Calculated properties

cyclo[CCHCHCHCH] adsorbed on Al/Ni-terminated NiAl(110) precovered with 12.8 Al per nm², 0.94 nm² surface supercell; rev-vdW-DF2; nearest surface Al distance from adsorbate C: 2.05 Å; length of the longest C-C bond within the adsorbed species: 1.48 Å; d(C–H) in the adsorbate: 1.09 Å
CHCCHCCH adsorbed on Al-terminated RuAl(100); rev-vdW-DF2; nearest surface Al distance from adsorbate C: 2.08 Å; nearest surface Ru distance from adsorbate C: 2.17 Å; d(C–H) in the adsorbate: 1.10 Å; length of the longest C-C bond within the adsorbed species: 1.46 Å
CH3C(CH)CH3 adsorbed on Al-terminated Al3Ti(110); rev-vdW-DF2; nearest surface Al distance from adsorbate C: 1.99 Å; nearest surface Ti distance from adsorbate C: 2.52 Å; nearest surface Ti distance from adsorbate H: 2.08 Å; length of the longest C-C bond within the adsorbed species: 1.50 Å